DFT results

Task: estimate the LAK on r2SCAN geometries result for a Zn atom (bonded to 4 O; 3.85 Å from the defect) at interstitial H (charge -1; as a hydroxyl; nearest metals Zn at 2.3 Å, Zn at 2.4 Å, Zn at 2.5 Å, In at 2.9 Å and Zn at 2.9 Å) in a-In–Ga–Zn–O with cation ratio In:Ga:Zn = 5:1:6 (remark: such values missed their lab check; a learned potential made the glass; it may ionize in a larger cell; metals trap two of the electrons, and in HSE06 such forms are almost never as stable as charge +1; includes a lasting rearrangement of the glass).
Answer: zinc-67 quadrupolar coupling C_Q 20.8 MHz

Q: What does RPBE//rev-vdW-DF2 give for the reaction Co(tmeda)Cl2(g) + 3 Al(C2H5)3(g) → CoAl(s) + 2 AlCl(g) + 11 C2H4(g) + 2 HCN(g) + 15/2 H2(g) (tmeda: tetramethylethylenediamine) (remark: this method missed its lab check, putting depositions too far uphill)?
A: The reaction energy without zero-point or thermal corrections is 11.10 eV, the thermodynamic driving force as ΔG of reaction at 200 °C, each gas at 1 bar is -3.37 eV, the thermodynamic driving force as ΔG of reaction at 300 °C, each gas at 1 bar is -5.89 eV and the thermodynamic driving force as ΔG of reaction at 400 °C, each gas at 1 bar is -8.40 eV.

Q: What does r2SCAN+rVV10//rev-vdW-DF2 give for Al(CH3CH(CH2)CH3)3* → Al(CH3CH(CH2)CH3)2* + CH3CH(CH2)CH3* at the Al-terminated Ni2Al3 (10-11) surface (remark: the same calculation in rev-vdW-DF2 missed its lab check)?
A: The activation energy from the adsorbed reactant is 0.06 eV and the E_TS − E(gas-phase reactant) is -1.53 eV.

Q: What does HSE06 ΔSCF on r2SCAN+rVV10 geometries give for a C atom (in C4H10GaO3; bonded to 2 H, C and Ga; C-C 1.51 Å, C-Ga 1.98 Å) of the adsorbed product of the step O-GaEt2* + O3 → O-GaEt(CH2CH2-OOOH)* (earlier: GaEt3 binds at O-H and loses Et as C2H6) on (010)-oriented β-Ga2O3 with a hydroxylated surface (terminal OH: 5.8 × 10¹⁴ cm⁻², bridging OH: 5.8 × 10¹⁴ cm⁻²) (at a coverage of 0.73/nm²) (remark: not checked against measurements; the product may have lower forms)?
A: The core-level binding-energy shift of C 1s with respect to C bonded to 2 H, C and Ga in GaEt3 vapor is -0.36 eV.

Task: estimate the HSE result for a substitutional Tc impurity (TcSi) in diamond cubic Si (Fd-3m) (total magnetic moment 2 μB for q = +1 and 1 μB for q = 0).
Answer: transition level ε(+/0) measured from the VBM 0.03 eV and transition level ε(+/0) measured down from the CBM 1.11 eV
Measurements on Si (Fd-3m) find a defect level below the conduction band of 0.35 eV (for Tc, donor).

Q: What does PBEsol on r2SCAN geometries give for Zr on Ti's site in amorphous Ru50Ti50 (mean over sites) (remark: not checked against measurements; a learned potential made the glass; some hops don't start from their lowest state; only 1 site gave a value; sites were chosen for an easy hop of the host's atom)?
A: The E_b(solute–V_Ti), neighbouring pair, positive for attraction is 0.01 eV and the migration barrier into a neighboring Ti vacancy is 0.36 eV.

Q: What does ωB97X-D3(BJ) give for the reactant complex of the gas-phase ligand exchange Pt(CH3)2(cod) + Al(C2H5)3 → Pt(C2H5)(CH3)(cod) + Al(C2H5)2(CH3) (singlet; cod: 1,5-cyclooctadiene)?
A: The platinum–carbon distance for the bond that the reaction cleaves is 2.05 Å, the Mayer bond order of the reaction's scissile Pt–C bond is 0.97, the aluminum–carbon distance for the bond that the reaction cleaves is 1.99 Å, the Mayer bond order of the reaction's scissile Al–C bond is 1.00, the d(Pt–C) for the bond formed by the reaction is 3.64 Å and the MBO(Pt–C) for the bond formed during the reaction is 0.00.

Q: What does r2SCAN ΔSCF on r2SCAN+rVV10 geometries give for a Hf atom (in C7H12HfNO; bonded to O, N and 5 C, and to 3 O of the surface) of the adsorbed product of the step O-Hf(C5H5)(NMe2)2* + H2O → O-Hf(C5H5)(NMe2)(OH)* + HNMe2 (earlier: HfCp(NMe2)3 binds at O-H and loses NMe2 as HNMe2) on hydroxylated hexagonal La2O3(0001), with 10.0 OH per nm² (coverage 0.83 per nm²) (remark: not checked against measurements; one of several forms of this termination; the surface is metastable, as it has a lower form; the product may have lower forms; less sure for a transition metal in a compound)?
A: The initial-state part of the Hf 4f7/2 shift (relative to Hf bonded to 3 N and 5 C in gaseous HfCp(NMe2)3) is 0.05 eV.

Q: What does r2SCAN+rVV10 give for SiH2Cl2 on AlN(0001) with F:top-Al = 3:4 (molecularly adsorbed at 1.00 per nm²) (remark: the slab has an unscreened polarization field; at best metastable, as a reacted form is lower in r2SCAN+rVV10; a bond of the surface opens)?
A: The E_def,surf is 1.04 eV, the adsorbate contribution to the deformation energy is 0.10 eV, the adsorbate-slab interaction energy, excluding deformation energies is -2.73 eV, the non-local dispersion part of the adsorption energy is -0.34 eV, the change in zero-point vibrational energy on adsorption is 0.04 eV and the largest harmonic wavenumber of the adsorbed species is 2353 1/cm.

Task: estimate the HSE06 on r2SCAN+rVV10 geometries result for 180° domain wall on (010) in ferroelectric orthorhombic Pca2_1 HfO2 with Y substituted for Hf at the wall (tetragonal pattern kept, polar layers in register, -2% biaxial strain transverse to the polar axis, charge -1, defect at (0, 0, 0) (non-polar parent cell), 1 defect per 52 Å² of wall, path with O staying inside its cation tetrahedron) (remark: not checked against measurements).
Answer: ΔE‡ for motion of the undefected domain wall, same area of wall 0.136 eV

Q: What does r²SCAN give for the P-Hf pair (PSi–HfSi) in beta-Si3N4 (in the q = -3 charge state)?
A: The net atomic charge from Bader analysis for one N atom 4.0 Å from the center of the defect is -2.30 e and the net atomic charge from Bader analysis for one Si atom 4.7 Å from the center of the defect is 3.08 e.

Task: estimate the PBEsol ΔSCF on r2SCAN+rVV10 geometries result for a surface Hf atom (bonded to 6 O, and to O of the adsorbate; 0.8 Å below the adsorbate-free surface's top heavy atom) beside intact adsorbed Si(OEt)4 on pristine monoclinic HfO2(-111) (at a coverage of 0.76/nm²) (remark: its lab check passed, but had no case like this; its calibration, in a metal, may not carry over; less sure for a transition metal in a compound).
Answer: Hf 4f7/2 core-level binding energy (CLBE, from the surface's pre-adsorption vacuum level, aligned to one measured peak) 21.11 eV